## AlH₂Br adspecies on the Al termination of Al₃Ta(110)
rev-vdW-DF2 results
remark: this method missed its lab check on binding energies
harmonic Gibbs free energy of adsorption at 10 Pa and 200 °C: -0.83 eV
harmonic Gibbs free energy of adsorption at 10 Pa and 300 °C: -0.57 eV
harmonic Gibbs free energy of adsorption at 10 Pa and 400 °C: -0.30 eV

## CH₃C(CH₃)NH on W(110)
RPBE//rev-vdW-DF2 results
remark: the same calculation in rev-vdW-DF2 missed its lab check on binding energies
harmonic Gibbs free energy of adsorption at 10 Pa and 200 °C: 0.37 eV
harmonic Gibbs free energy of adsorption at 10 Pa and 300 °C: 0.66 eV
harmonic Gibbs free energy of adsorption at 10 Pa and 400 °C: 0.95 eV

## SiCl₂I₂ adspecies on the Si termination of CoSi₂(111)
rev-vdW-DF2 results
remark: this method missed its lab check on binding energies
harmonic Gibbs free energy of adsorption at 10 Pa and 200 °C: 0.77 eV
harmonic Gibbs free energy of adsorption at 10 Pa and 300 °C: 1.03 eV
harmonic Gibbs free energy of adsorption at 10 Pa and 400 °C: 1.30 eV

## cyclo[CH2CH2CH2CH2CH2CH2] adsorbed on Co(0001)
r2SCAN+rVV10//rev-vdW-DF2 results
remark: the same calculation in rev-vdW-DF2 missed its lab check on binding energies
harmonic Gibbs free energy of adsorption at 10 Pa and 200 °C: 0.38 eV
harmonic Gibbs free energy of adsorption at 10 Pa and 300 °C: 0.60 eV
harmonic Gibbs free energy of adsorption at 10 Pa and 400 °C: 0.82 eV

## adsorbed Al(acac)(CH₃)₂ on molybdenum (321), acac: acetylacetonate
RPBE//rev-vdW-DF2 results
remark: the same calculation in rev-vdW-DF2 missed its lab check on binding energies; some starts fell apart, so it may be short-lived
harmonic Gibbs free energy of adsorption at 10 Pa and 200 °C: 0.09 eV
harmonic Gibbs free energy of adsorption at 10 Pa and 300 °C: 0.42 eV
harmonic Gibbs free energy of adsorption at 10 Pa and 400 °C: 0.74 eV

## Ni(PF₃)₄ adspecies on the Si termination of NiSi₂(111)
r2SCAN+rVV10//rev-vdW-DF2 results
remark: the same calculation in rev-vdW-DF2 missed its lab check on binding energies
harmonic Gibbs free energy of adsorption at 10 Pa and 200 °C: 0.80 eV
harmonic Gibbs free energy of adsorption at 10 Pa and 300 °C: 1.08 eV
harmonic Gibbs free energy of adsorption at 10 Pa and 400 °C: 1.35 eV

## atomic F adsorbate on the RuAl(100) surface with Al termination
RPBE//rev-vdW-DF2 results
remark: the same calculation in rev-vdW-DF2 missed its lab check on binding energies
harmonic Gibbs free energy of adsorption at 10 Pa and 200 °C: -4.56 eV
harmonic Gibbs free energy of adsorption at 10 Pa and 300 °C: -4.36 eV
harmonic Gibbs free energy of adsorption at 10 Pa and 400 °C: -4.16 eV

## SiI₃CH₃(ads) on Si-terminated WSi₂(112), tetragonal phase
r2SCAN+rVV10//rev-vdW-DF2 results
remark: the same calculation in rev-vdW-DF2 missed its lab check on binding energies
harmonic Gibbs free energy of adsorption at 10 Pa and 200 °C: 0.55 eV
harmonic Gibbs free energy of adsorption at 10 Pa and 300 °C: 0.82 eV
harmonic Gibbs free energy of adsorption at 10 Pa and 400 °C: 1.09 eV